DFT results

MgZr3C2 in #194, N substituting for C, 1 in every 12 substituted
functional: r²SCAN+D3(BJ)
substitution energy: -2.00 eV